When InGa2N3 (space group P63mc) (-1.5% biaxial strain in the (0001) plane, other dimensions held) is calculated with GFN1-xTB (tight binding), the strain energy is 4.367 meV per atom and the mean in-plane stress σ_∥ (positive = tensile) is -3.381 GPa.
We ran rev-vdW-DF2 on MgSnO3 (space group R3m) (+2% biaxial strain in the (0001) plane) and found that its strain energy is 11.54 meV per atom and its mean in-plane stress σ_∥ (positive = tensile) is 6.471 GPa.
We ran PET-OMAD-S (machine-learned potential) on ordered Ga0.25Al0.75N (space group P-43m) ((001) plane strained biaxially by -2%) and found that its strain energy is 7.455 meV per atom and its mean in-plane stress σ_∥ (positive = tensile) is -5.741 GPa.
We ran PET-MAD-S 1.6 (machine-learned potential) on TiHfCN (space group R3m) (+1% uniaxial strain along [11-20]) and found that its strain energy is 1.218 meV per atom and its uniaxial stress (tension positive) is 3.728 GPa.
When FeCo3 intermetallic (space group Cmmm) ((001) plane strained biaxially by +2.4%) is calculated with MACE-MPA-0 (machine-learned potential), the strain energy is 11.50 meV per atom and the mean in-plane stress σ_∥ (positive = tensile) is 6.681 GPa.
We ran PBEsol on B3CCr3V (space group Amm2) ((001) in-plane biaxial strain of +1.6%, no out-of-plane cell relaxation) (remark: doubtful) and found that its strain energy is 8.928 meV per atom.
When a two-dimensional crystal of ordered SiAs0.5P0.5 (in-plane ε_xx = ε_yy = +2%) is calculated with PBE, the strain energy is 7.436 meV per atom and the average in-plane stress σ_2D (+ tensile, − compressive) is 1.864 N/m.
We ran SevenNet-l3i5 (machine-learned potential) on δ2-MoN ((10-10) plane strained biaxially by +2.25%) and found that its strain energy is 18.73 meV per atom and its mean in-plane stress σ_∥ (positive = tensile) is 12.92 GPa.
We ran MACE-MPA-0 (machine-learned potential) on permingeatite (Cu3SbSe4) (shear strain of +4.5% between the [110] and [001] directions) and found that its strain energy is 2.694 meV per atom and its shear component of the stress tensor is 0.810 GPa.
We ran PBE on a sheet of InGaSSe (+0.75% biaxial strain in its plane) and found that its strain energy is 0.607 meV per atom and its average in-plane stress σ_2D (+ tensile, − compressive) is 0.555 N/m.
We ran MACE-MPA-0 (machine-learned potential) on Fe (space group I4/mmm) (+6.75% shear strain between [100] and [001]) (remark: doubtful) and found that its strain energy is 17.82 meV per atom and its shear component of the stress tensor is 8.364 GPa.
We ran PBE on MgCd2S3 (space group P63mc) (-2% biaxial strain in the (10-10) plane) and found that its strain energy is 5.270 meV per atom and its mean in-plane stress σ_∥ (positive = tensile) is -1.555 GPa.
When Al2BGaP4 (space group Pm) ((001) in-plane biaxial strain of +2%, no out-of-plane cell relaxation) is calculated with MACE-MPA-0 (machine-learned potential), the strain energy is 9.396 meV per atom and the mean in-plane stress σ_∥ (positive = tensile) is 3.949 GPa.
We ran PBE on Ag3Au5 intermetallic (space group I4/mmm) ((110) in-plane biaxial strain of +2%, no out-of-plane cell relaxation) and found that its strain energy is 12.40 meV per atom and its mean in-plane stress σ_∥ (positive = tensile) is 5.157 GPa.
We ran SevenNet-0 (machine-learned potential) on Ti4WC5 (space group R-3m) (+2% uniaxial strain along [0001]) and found that its strain energy is 3.331 meV per atom and its uniaxial stress (tension positive) is 5.228 GPa.
When Li2W2O7 (space group P-1) (+2% biaxial strain in the (001) plane) is calculated with PBEsol, the strain energy is 2.999 meV per atom and the mean in-plane stress σ_∥ (positive = tensile) is 2.314 GPa.
We ran PET-OMat-S (machine-learned potential) on Ti6AlInC2 (space group Pmma) (+3% biaxial strain in the (100) plane) and found that its strain energy is 22.75 meV per atom and its mean in-plane stress σ_∥ (positive = tensile) is 7.789 GPa.
We ran GFN1-xTB (tight binding) on δ′-Ti2N (space group I41/amd) (-1.5% biaxial strain in the (001) plane) and found that its strain energy is 3.841 meV per atom and its mean in-plane stress σ_∥ (positive = tensile) is -3.562 GPa.
When NiAg2Hg intermetallic (space group C2/m) ((100) plane strained biaxially by -0.8%) is calculated with MACE-MPA-0 (machine-learned potential), the strain energy is 0.697 meV per atom and the mean in-plane stress σ_∥ (positive = tensile) is -0.761 GPa.
We ran PET-OMat-S (machine-learned potential) on LiHg3 (space group P63/mmc) (+3.6% biaxial strain in the (0001) plane) and found that its strain energy is 4.130 meV per atom and its mean in-plane stress σ_∥ (positive = tensile) is 0.635 GPa.
We ran MACE-MPA-0 (machine-learned potential) on Hf3ZrMoWN6 (space group R3) (+2.4% biaxial strain in the (0001) plane, other dimensions held) and found that its strain energy is 20.60 meV per atom and its mean in-plane stress σ_∥ (positive = tensile) is 11.13 GPa.
When antiperovskite Cr3NPt ((111) in-plane biaxial strain of +3.6%, no out-of-plane cell relaxation) is calculated with MACE-MPA-0 (machine-learned potential), the strain energy is 27.35 meV per atom and the mean in-plane stress σ_∥ (positive = tensile) is 9.700 GPa.
We ran PBE on In5GaAs6 (space group Cm) (+2.4% biaxial strain in the (001) plane) and found that its strain energy is 10.32 meV per atom and its mean in-plane stress σ_∥ (positive = tensile) is 2.350 GPa.
When ordered Sn0.5Ge0.5O2 (space group Pmn2_1) (+4.5% strain applied along the [100] axis) is calculated with rigid-ion Morse (force field), the strain energy is 21.81 meV per atom and the uniaxial stress (tension positive) is 14.22 GPa.
When vacancy-ordered double perovskite K2TiCl6 (space group Fm-3m) (+1.6% uniaxial strain along [110], other dimensions held) is calculated with PET-OMAD-S (machine-learned potential), the strain energy is 0.518 meV per atom and the uniaxial stress (tension positive) is 0.382 GPa.
We ran PBE on BiGeSbTe4 (space group P2) ((001) in-plane biaxial strain of +2.4%, no out-of-plane cell relaxation) and found that its strain energy is 6.274 meV per atom and its mean in-plane stress σ_∥ (positive = tensile) is 1.221 GPa.
We ran PBEsol on ordered Sc0.25In0.75N (space group P3m1) ((0001) plane strained biaxially by +1.6%) and found that its strain energy is 5.231 meV per atom and its mean in-plane stress σ_∥ (positive = tensile) is 3.591 GPa.
We ran PBEsol on double perovskite Ba2MgWO6 (space group Fm-3m) (+0.8% biaxial strain in the (001) plane) and found that its strain energy is 1.072 meV per atom and its mean in-plane stress σ_∥ (positive = tensile) is 1.840 GPa.
We ran PET-OMAD-S (machine-learned potential) on AgAlSeTe (space group Cc) ((001) in-plane biaxial strain of -3.6%, no out-of-plane cell relaxation) and found that its strain energy is 26.01 meV per atom and its mean in-plane stress σ_∥ (positive = tensile) is -4.336 GPa.
We ran rigid-ion Morse (force field) on Ruddlesden–Popper Sr3Ti2O7 (space group I4/mmm) (-1% biaxial strain in the (001) plane) and found that its strain energy is 1.812 meV per atom and its mean in-plane stress σ_∥ (positive = tensile) is -2.252 GPa.
We ran Stillinger-Weber (force field) on ordered HgSe0.5Te0.5 (space group R3m) ((10-10) in-plane biaxial strain of +3%, no out-of-plane cell relaxation) and found that its strain energy is 17.41 meV per atom and its mean in-plane stress σ_∥ (positive = tensile) is 2.855 GPa.
We ran PBE on CsCl-type CsI (space group Pm-3m) (-1.2% biaxial strain in the (110) plane) and found that its strain energy is 0.925 meV per atom and its mean in-plane stress σ_∥ (positive = tensile) is -0.242 GPa.